{"formula": "CuSe₆F₂", "sg": "P1̄", "xc": "r2SCAN+rVV10", "average QTAIM atomic volume of Cu [Å^3]": 13.9, "average QTAIM atomic volume of Se [Å^3]": 25.9, "average QTAIM atomic volume of F [Å^3]": 14.6}
{"formula": "Ce₂Re₂Si₂C", "sg": "C2/m", "xc": "r2SCAN", "plasma frequency ωp [eV]": 2.12, "rms band velocity at the Fermi level [×10⁵ m/s]": 2.15, "ρ0 × λ [×10⁻¹⁶ Ω m²]": 29.1, "lowest free-carrier plasma energy [eV]": 1.26, "ωp,max [eV]": 2.85, "resistivity–mean free path product along the best axis [×10⁻¹⁶ Ω m²]": 19.4}
{"formula": "Ta₆CoRh₅", "sg": "Immm", "xc": "r2SCAN", "volume [Å3/atom]": 15.4}
{"formula": "YGeSb", "sg": "Cmcm", "case": "121Sb Mössbauer spectrum", "xc": "r2SCAN", "Sb Mössbauer isomer shift with respect to InSb [mm/s]": -0.98, "Sb Mössbauer quadrupole coupling constant e²qQ [mm/s]": 14.01, "Vzz(Sb) [×10²¹ V/m²]": -31.9, "(Vxx − Vyy)/Vzz at the Sb site": 0.18}
{"formula": "CaTiW(PO₄)₃", "sg": "Cc", "xc": "r2SCAN+U", "calculated direct gap Eg^dir [eV]": 1.87, "calculated band gap in the presence of spin-orbit coupling [eV]": 1.05}
{"formula": "PbAl₂S₄", "sg": "Cccm", "xc": "r2SCAN", "density of states effective mass for electrons [mₑ]": 1.3, "effective density of states at the conduction band edge at 300 K [per cm³]": 3.7e+19, "energy offset of the second conduction band from the first [eV]": 0.25, "effective mass of a hole (m*h) [mₑ]": 1.1, "DOS effective mass m*_DOS (holes) [mₑ]": 2.0, "effective density of states in the valence band at 300 K [per cm³]": 7.2e+19}
{"formula": "ScW₅Mo₆", "sg": "Immm", "xc": "r2SCAN", "real part of the dielectric function at 633 nm": -2.2, "imaginary permittivity ε″ at 633 nm": 25}
{"formula": "GdNiAl₄Ge₂", "sg": "R3̄m", "case": "155Gd Mössbauer spectrum", "xc": "r2SCAN", "gadolinium isomer shift δIS (rel. to source in SmPd₃ matrix) [mm/s]": 0.54, "Gd Mössbauer quadrupole coupling constant e²qQ [mm/s]": 1.03, "Vzz(Gd) [×10²¹ V/m²]": 2.35, "(Vxx − Vyy)/Vzz at the Gd site": 0.00}
{"formula": "VCoRuRh", "sg": "Pmmm", "xc": "r2SCAN", "resistivity–mean free path product along the worst axis [×10⁻¹⁶ Ω m²]": 15.9}
{"formula": "YRuCu", "sg": "Imma", "case": "99Ru Mössbauer spectrum", "xc": "r2SCAN", "isomer shift (IS) at the Ru site relative to Ru metal [mm/s]": 0.05, "Ru Mössbauer quadrupole coupling constant e²qQ [mm/s]": -0.35, "Vzz(Ru) [×10²¹ V/m²]": -4.53, "(Vxx − Vyy)/Vzz at the Ru site": 0.38}
{"formula": "Sr₃Mn₂IrO₉", "sg": "P3̄m1", "xc": "r2SCAN+U", "resistivity–mean free path product along the worst axis [×10⁻¹⁶ Ω m²]": 71.2, "current spin polarisation P [%]": 100}
{"formula": "Na₂Ag₂NpSe₄", "sg": "C2/m", "xc": "r2SCAN shifted to the HSE06 gap", "calculated excess of the optical onset over the energy gap [eV]": 0.34, "energy at which direct absorption first reaches 10 per micrometre [eV]": 2.31, "direct optical absorption coefficient α at λ = 589 nm [per μm]": 4.1, "theoretical maximum power conversion efficiency of a 0.5 μm thick solar cell from direct absorption [%]": 22.8}
{"formula": "LaSc₅Rh₄", "sg": "P4/mmm", "xc": "r2SCAN", "average Bader charge of La [e]": -0.25, "average Bader charge of Sc [e]": 1.45, "average Bader charge of Rh [e]": -1.75}
{"formula": "HfFeRuGe", "sg": "F4̄3m", "xc": "r2SCAN", "first-neighbor distance r(Fe–Ge) [angstrom]": 2.64, "first-neighbor distance r(Hf–Fe) [angstrom]": 2.64, "first-neighbor distance r(Hf–Ru) [angstrom]": 2.64}
{"formula": "Sr₄CaYCu₄Ga₂O₁₄", "sg": "C2", "xc": "r2SCAN", "Vzz(Ga) [×10²¹ V/m²]": -9.16, "(Vxx − Vyy)/Vzz at the Ga site": 0.30, "absolute value of eQV_zz/h at the gallium nucleus [MHz]": 37.9, "highest zero-field quadrupole resonance frequency of the Ga nuclei [MHz]": 19.2}
{"formula": "Zr3Ga5", "sg": "Cmcm", "xc": "r2SCAN", "smallest gallium–gallium separation d_min [angstrom]": 2.58, "first-neighbor distance r(Zr–Ga) [angstrom]": 2.70}
{"formula": "Fe₂VSe₃", "sg": "P2₁/m", "xc": "r2SCAN+rVV10 shifted to the HSE06 gap", "calculated excess of the optical onset over the energy gap [eV]": 0.31, "energy at which direct absorption first reaches 10 per micrometre [eV]": 0.92, "direct optical absorption coefficient α at λ = 589 nm [per μm]": 35, "theoretical maximum power conversion efficiency of a 0.5 μm thick solar cell from direct absorption [%]": 14.1}
{"formula": "Ta₂Ni₉Cu", "sg": "P4/mmm", "xc": "r2SCAN", "magnetic moment [Bohr magnetons per atom]": 0.04}
{"formula": "CeCdCl₆", "sg": "C2/m", "xc": "r2SCAN+rVV10 shifted to the HSE06 gap", "RI at 589 nm (along b)": 1.97, "index of refraction at 589 nm for light polarized 50° from the c-axis": 2.06, "refractive index for 589 nm light polarised at an angle of 33° to the a-axis": 2.09}
{"formula": "Pd₆CuSn", "sg": "P4/mmm", "case": "119Sn Mössbauer spectrum", "xc": "r2SCAN", "isomeric shift of Sn referred to CaSnO₃ or SnO₂ [mm/s]": 1.50, "quadrupolar splitting for Sn [mm/s]": 0.21, "Vzz(Sn) [×10²¹ V/m²]": -2.56, "(Vxx − Vyy)/Vzz at the Sn site": 0.00}
{"formula": "Mg₄IrAg₃", "sg": "P4/mmm", "xc": "r2SCAN", "450 nm reflectance [%]": 67, "550 nm reflectance [%]": 67, "633 nm reflectance [%]": 71, "650 nm reflectance [%]": 72}
{"formula": "CsTl2VCl6", "sg": "R-3", "xc": "r2SCAN+U+rVV10", "hole effective mass in the ab plane [mₑ]": 4.4, "c-axis hole mass mh,c [mₑ]": 18}
{"formula": "Mn₆Co₅Pt", "sg": "Immm", "xc": "r2SCAN", "E_form [eV atom⁻¹]": -0.21}
{"formula": "Fr₂NaCdF₆", "sg": "Fm3̄m", "xc": "r2SCAN", "average interband ε₂ between 800 and 2500 nm": 1.0}